Calculated properties

monoclinic ZrO$_2$, complex formed by a H interstitial defect and Si substituting for Zr, charge 0, spin 1/2, about C1 symmetry, nucleus: Si with 3 O at 1.63 to 1.66 Å and 1 Zr at 2.87 Å, part of the defect and with the most spin | r2SCAN on HSE06 geometries (remark: this charge is never the stable one; the isotropic part lacks core polarization) | ²⁹Si isotropic hyperfine coupling constant: -1055 MHz | axial spin-dipolar term b of the ²⁹Si A-tensor (A∥ = a$_{iso}$ + 2b): -55.0 MHz
TaN (Fm-3m), free-standing 0.38 nm thick (111) film, 3 atomic layers, both faces Ta-terminated, 300 K, current along [1-21] | RPBE on rescaled r2SCAN geometries (remark: not checked against measurements) | ballistic Landauer conductance per width: 5.40 G₀/nm | Sharvin conductance per unit cross section G$_{Sh}$/A: 1.09 ×10¹⁵ S/m² | Sharvin conductance per unit area relative to the bulk value: 0.670 | conductivity normalised by its bulk value at the same constant τ: 0.425
adsorbate-free Ge(100) with buckled Ge-Ge dimers in a p(2×2) arrangement, C atom (in C4H10AlO; bonded to H, O and 2 C) of the adsorbed product of the step AlMe2(OiPr) → AlMe(OiPr)* + Me*, adsorption density 0.78 nm⁻² | r2SCAN+rVV10 (remark: the product may have lower forms) | C-H bond distance: 1.10 Å | C-O bond distance: 1.46 Å | C–C bond length: 1.51 Å | height z (z = 0 at the top heavy atom of the adsorbate-free surface): 2.2 Å
an O vacancy with added F near the interface of amorphous La2O3 on amorphous SiO2, 2.4 Å into the amorphous La2O3 from interface 1 | r2SCAN (remark: one site in one model; the glass itself may hold the carrier; the same calculation in HSE06 missed its lab check) | defect level (+1/0) above E$_V$ of a-La$_2$O$_3$: 3.32 eV
cleavage of the Si–Si bond in the Si cluster model Si(SiH$_3$)(OH)$_2$-SiH$_3$ by aqueous OH⁻, 2 additional explicit H₂O, etchant at 1 mol L⁻¹, associative reaction path | LC-ωPBE-D3(BJ)/SMD//B3LYP-D4 (remark: this method missed its lab check) | ΔG of the reactant complex vs. separated reactants (25 °C): -19.4 kJ mol⁻¹ | ΔG‡(TS1) vs. separated reactants (Si–O formation, 25 °C): 26.4 kJ mol⁻¹ | free energy of intermediate 1 (adduct) at 25 °C with respect to the separated reactants: 9.0 kJ mol⁻¹ | ΔG(TS2, Si–Si cleavage) vs. separated reactants at 25 °C: 21.6 kJ mol⁻¹ | Gibbs free energy change at 25 °C from the separated reactants to the second intermediate, with the bond broken and a new group bonded to the central atom: -7.1 kJ mol⁻¹ | ΔG(separated reactants → H-transfer TS3) at 25 °C: -11.3 kJ mol⁻¹
freestanding (001)-oriented film of GeO$_2$ in the α-PbO$_2$ structure (Pbcn, 6 cation layers thick), indexed with a = 4.3 Å, b = 5.3 Å, c = 4.8 Å, (2×1) slab, each surface with 5 adsorbed H$_2$O per 46 Å² | PBEsol on r2SCAN+rVV10 geometries (remark: the same calculation in r2SCAN+rVV10 missed its lab check) | surface energy γ (mean of both faces, relative to the crystal and free H2O at 0 K): -0.86 J/m^2 | mean H$_2$O uptake energy per molecule, relative to the adsorbate-free film (negative if downhill): -1.197 eV
zinc-blende SiC, Br substituting for C, defect charge of +1 | HSE06 (remark: from a small supercell, whose images affect the defect strongly) | diagonal element of the isotropic on-site force-constant matrix of Br: 13.7 eV/Å²
Rh (Fm$\bar{3}$m), cleavage fracture along a (111) sheet of C_i defects, 4.0 C atoms/nm² (1 per 4 primitive surface cells), charge-neutral supercell, cleaved between atomic layers 2.19 Å apart | r2SCAN (remark: r2SCAN probably overstates the clean faces' magnetism) | unrelaxed separation energy at an opening displacement of 2.2 Å: 4.090 J/m^2 | rigid separation energy in the large-separation limit: 4.345 J/m^2
α-cristobalite SiO$_2$(101) surface with 4.9 single silanol groups per nm², C atom (in a molecule with no bond to the surface; bonded to 3 H and C; one of 4 alike) of intact adsorbed Pd(acac)2, adsorption density 0.61 nm⁻² | r2SCAN ΔSCF on r2SCAN+rVV10 geometries (remark: not checked against measurements) | core-level C 1s binding-energy shift (relative to C bonded to 3 H and C in gaseous Pd(acac)2): 0.15 eV | initial-state part of the C 1s shift (relative to C bonded to 3 H and C in gaseous Pd(acac)2): 0.71 eV | final-state (screening) part of the C 1s shift (relative to C bonded to 3 H and C in gaseous Pd(acac)2): -0.56 eV
α-Al2O3 (R-3c), C on Al's site next to Ca on Al's site, in its lowest form at each charge | DD-r2SCAN (remark: not checked against measurements) | trap level E$_t$ − E$_v$ (-/2-): 6.69 eV | d(E$_T$ − E$_V$)/dp, -1/-2 level: 15 meV/GPa | d(E$_C$ − E$_T$)/dp, -1/-2 level: 35 meV/GPa
Ba-substituted Pbca ZrO$_2$ (antipolar orthorhombic), Ba/(all cations) = 6.25%, compensating O vacancy site fraction = 3.12%, in-plane lattice fixed to the polar phase's (111) plane at +2% biaxial strain, most stable orientation of this phase, one Zr$_{30}$Ba$_2$O$_{62}$ special quasirandom structure | PBEsol (remark: not checked against measurements) | min(a$_{pc}$, b$_{pc}$, c$_{pc}$): 5.067 Å | middle pseudocubic lattice parameter: 5.179 Å | max(a$_{pc}$, b$_{pc}$, c$_{pc}$): 5.336 Å
zinc blende GaN with Mg on 16.7% of the cation sites and Ge on 16.7% of the cation sites, stress-free, one quasi-random Ga32Mg8Ge8N48 cell | PBEsol (remark: not checked against measurements) | relative energy (wurtzite phase = 0): 0.3 meV per formula unit
amorphous InGaZnO4 with 6.9 OH per nm², band of the bend of OH bonded to Ga and In (the highest in wavenumber of 3 such; 2 modes per cell) at the reacting site after the step O-H* + MoO2Cl2 → O-MoO2Cl* + HCl, 1.2 nm² cell | r2SCAN+rVV10 (remark: such values missed their lab check in r2SCAN+rVV10; one small patch, and a learned potential made the glass; the product may have lower forms) | intensity-weighted mean harmonic frequency: 1098 cm-1 | ν̃_harm with H replaced by ²H: 807 cm-1
product complex for the gas-phase protonolysis reaction SiH$_3$N(CH$_3$)$_2$ + H$_2$O$_2$ → SiH$_3$OOH + HN(CH$_3$)$_2$, spin singlet | ωB97X-D3(BJ) | distance between the H and N atoms that become bonded in the reaction: 1.01 Å | Mayer bond order for the hydrogen–nitrogen bond established in the course of the reaction: 0.97
reaction Al(CH3)(Cp)* → Al(Cp)* + CH3* on Al/Rh-terminated RhAl(110) | harmonic transition-state theory on rev-vdW-DF2 (remark: this method missed its lab check on barriers; an adsorbate's ring lies on the surface, and has nearly left its metal) | log₁₀ of the forward rate constant k$_f$ (s⁻¹) at 200 °C: 1.0 | log₁₀ of the forward rate constant k$_f$ (s⁻¹) at 300 °C: 3.3 | log₁₀ of the forward rate constant k$_f$ (s⁻¹) at 400 °C: 4.9
polar Pca2₁ HfO$_2$ containing Ca on 6.25% of cation sites together with compensating O-site vacancies on 3.12% of O sites, (111) epitaxial film, 0% biaxial strain, alloy modeled by one Hf$_{30}$Ca$_2$O$_{62}$ SQS | r2SCAN+rVV10 | average length of bonds to Ca: 2.303 Å
the gas-phase abstraction Ti(N(CH3)2)2Cl2 + OH → Ti(CH3NCH2)(N(CH3)2)Cl2 + H2O | PBE0-D3(BJ)//ωB97X-D3(BJ) (remark: the same calculation in ωB97M-V missed its lab check on transition metals' reaction enthalpies) | 298 K reaction enthalpy: -153.8 kJ mol⁻¹
W-site Cr next to a Se-site O in an unsupported 2H-WSe$_2$ monolayer | HSE06 (remark: such values missed their lab check) | trap level E$_t$ − E$_v$ (+/0): -0.19 eV | trap depth E$_c$ − E$_t$ (+/0): 2.27 eV | position of the +1/0 defect transition level relative to E$_{vac}$: -5.66 eV
product complex for the gas-phase protonolysis reaction HfF$_4$ + HBr → HfBrF$_3$ + HF, spin singlet | ωB97X-D3(BJ) | Hf–F distance (bond broken in the reaction): 2.42 Å | hafnium-fluorine bond order from Mayer analysis for the bond that the reaction breaks: 0.22 | H–Br distance (bond broken in the reaction): 2.41 Å | hydrogen-bromine bond order from Mayer analysis for the bond that the reaction breaks: 0.07 | distance between the Hf and Br atoms that become bonded in the reaction: 2.55 Å | Mayer bond order for the hafnium–bromine bond established in the course of the reaction: 0.88
amorphous In-Ga-Zn oxide (In:Ga:Zn = 3:1:2), O atom (bonded to 2 In and 1 Zn; 3.45 Å from the defect) at an O vacancy with one H 4.0 Å away (charge -1; as H on metal; the missing O was bonded to 2 In and 2 Zn; the metals nearest to the vacant site are In at 1.3 Å, In at 1.7 Å, In at 2.8 Å, Zn at 3.8 Å and Ga at 3.8 Å) | HSE06 on r2SCAN geometries (remark: such values missed their lab check; a learned potential made the glass; metals trap two of the electrons, and in HSE06 such forms are almost never as stable as charge +1) | ¹⁷O C_Q: 3.02 MHz
an O vacancy with added 2 H near the interface of Al2O3 on Ge(001), 0.4 Å into the amorphous Al2O3 from interface 1, the upper (001) face of Ge against Al2O3 | HSE06 (remark: one site in one model) | spin-only total magnetic moment of the supercell, charge state -1: 1 μB | maximum Hirshfeld spin moment on a single atom (Ge), charge state -1: 0.40 μB
solid C6H12BNO3 (SMILES C1C[N+]23CCO[B-]2(O1)OCC3), molecular crystal, space group Pca21, 4 formula units per primitive cell | rev-vdW-DF2 (remark: this method missed its lab check on differences between like compounds; probably too high, as the crystal has no thermal expansion or disorder) | entropy change from crystal to vapour at 298 K and a pressure of 1 bar: 197 J/(mol K)
InGaAs2, recoiling In atom, CuAu-ordered zinc blende structure, bonded to 4 As, 144-atom cell at 0 K, kicked about 3° off [001], 50° from pointing at a bonded neighbour, on a line that passes 2.0 Å from the As atom 1.7 Å ahead | r2SCAN molecular dynamics | peak kinetic energy of the most energetic secondary recoil for a primary recoil of 18.8 eV: 3.2 eV | peak kinetic energy of the most energetic secondary recoil for a primary recoil of 20.6 eV: 4.4 eV
ZrC (Fm-3m), Rh on Zr's site, rich limits set by the pure elements or spontaneous vacancies, ignoring other compounds | RPBE on r2SCAN geometries (remark: not checked against measurements) | heat of solution of bulk rhodium at the Zr-rich limit: 3.35 eV | heat of solution of bulk rhodium at the C-rich limit: 2.48 eV
interstitial O near the monoclinic HfO$_2$(001)/amorphous SiO$_2$ interface, d = 5.4 Å from interface 2 into a-SiO$_2$, bonding: 2 Si (q = 0), 2 Si (q = -2) | HSE06 (remark: one site in one model; the defect moves or rebonds away from this site; this method missed its lab check) | isotropic HFCC (17O) of the atom with the largest spin population, charge state -1: -56.6 MHz
Pd_1 on Zn(0001) | RPBE (remark: the same calculation in r2SCAN+rVV10 missed its lab check on barriers) | surface migration energy by the hopping mechanism, easiest direction: 0.017 eV
amorphous In-Ga-Zn-O (In:Ga:Zn = 2:1:3), O atom (bonded to 1 In and 3 Zn at 1.96 to 2.19 Å), defect-free quenched configuration #5 | LAK on r2SCAN geometries (remark: such values missed their lab check; a learned potential made the glass) | ¹⁷O C_Q: -2.30 MHz
a-HfO$_2$/a-In$_3$GaZn$_2$O$_8$ stack, O atom (bonded to 1 H at 0.96 Å, 1 Zn at 2.07 Å and 2 Hf at 2.28 to 2.53 Å; bonded to the added H; 0.3 Å into the amorphous In3GaZn2O8 from the interface) at N on O's site with added H (charge +6; 1.2 Å into the amorphous In3GaZn2O8 from the interface) in a stack | PBEsol ΔSCF on HSE06 geometries (remark: atoms' shifts narrowly missed their lab check; one small model of the interface; includes a wider rearrangement of the stack; atoms move off their sites) | core-level shift (CLS) of O 1s from its mean binding energy inside the pristine (defect-free) amorphous In$_3$GaZn$_2$O$_8$: 2.16 eV | ΔE$_{init}$(O 1s) relative to the mean binding energy inside defect-free a-In$_3$GaZn$_2$O$_8$: 1.39 eV | O 1s final-state shift, referenced to the mean peak position in the interior of the pristine amorphous In$_3$GaZn$_2$O$_8$: 0.77 eV
reactant complex of the gas-phase oxidative addition TaHCp2 + Cl2 → TaHCp2Cl2, 2S+1 = 3 | ωB97X-D3(BJ) | scissile Cl–Cl bond distance: 1.98 Å | Mayer bond index of the scissile Cl–Cl bond: 1.10 | Ta–Cl distance for the shorter bond formed in the reaction: 4.13 Å | Ta-Cl Mayer index, shorter of the reaction's new bonds: 0.00 | Ta–Cl bond length (longer bond formed by the reaction): 4.19 Å | Mayer bond order (MBO) of the longer Ta–Cl bond made in the reaction: 0.00
dimerized (100) surface of Si$_{0.5}$Ge$_{0.5}$ with (2×1) periodicity and one chlorine atom adsorbed on each dimer atom, Al atom (in C2H6Al; bonded to 2 C, and to 2 Cl of the surface) of reacted AlMe3 (split into C2H6AlCl (with Cl from the slab, on Cl) and CH3 (on Si)), adsorption density 0.82 nm⁻² | r2SCAN on r2SCAN+rVV10 geometries (remark: one random arrangement of the alloy; other products may be lower) | ground-state QTAIM charge of Al: 2.29 e | Bader charge of Al with the core hole (hole charge included): 2.33 e | Bader electrons gained by the adsorbate upon core-hole creation (overestimates the charge transfer): 0.39
TiO(C$_2$H$_4$O$_2$)(OH)$_2$²⁻ ion in water solution, distorted square pyramidal, singlet, ligand bound by 2 alcohol O; ligand, in any protonation state: ethylene glycol | ωB97M-V/SMD//B3LYP-D4 with no outer waters | partial charge on Ti from IAO population analysis: 1.36 e | intrinsic atomic orbital charge on the ethylene glycol ligand: -1.24 e | mean partial charge per coordinated hydroxide in the intrinsic atomic orbital basis: -0.60 e | net charge on the oxo O atom from IAO population analysis: -0.92 e | most positive IAO partial charge among the hydrogen atoms: 0.372 e
one vanadium atom on an unsupported 1T-phase TiS$_2$ monolayer with one sulfur vacancy on the upper side, saddle-point geometry for through-sheet diffusion | r2SCAN+rVV10 | energy cost of deforming the sheet: 3.51 eV